Computed values

FeCo3PdNi3 in P-4m2, under uniaxial strain of +2.4% in the [001] direction, other dimensions fixed by PBEsol → average DOS within approximately ±0.2 eV of the Fermi level 1.154 states/eV per atom, spin polarization near E_F -71.37 %, largest local magnetic moment (spin contribution) 2.615 μB
In2TeSe in R3m by PBE+D3(BJ) → G_VRH 13.49 GPa, Hill-averaged Young's modulus 34.39 GPa, elastic stiffness constant C11 56.19 GPa, elastic stiffness constant C12 17.83 GPa, elastic stiffness constant C13 14.13 GPa, elastic stiffness constant C33 33.22 GPa
InAlNSb in P3m1 by PBE+D3(BJ) (remark: without LO-TO splitting) → maximum zone-center phonon frequency (no LO-TO splitting) 655 cm⁻¹
antifluorite potassium hexabromorhenate(IV), (111) plane strained biaxially by +2% by PBE (remark: not the ground state) → lattice parameter a 10.74 Å, calculated density 3.989 g/cm³, average nearest-neighbor distance 2.797 Å, shortest bond length from K to its first coordination sphere 3.719 Å, longest K bond length in the first coordination shell 3.843 Å, strain perpendicular to the (111) plane -1.377 % [experiment: unstrained K2ReBr6 (J1_1 type, Fm-3m): density = 4.4 g/cm³ (X-ray density); unstrained K2ReBr6 (K2PtCl6 type, Fm-3m): a = 10.44 Å]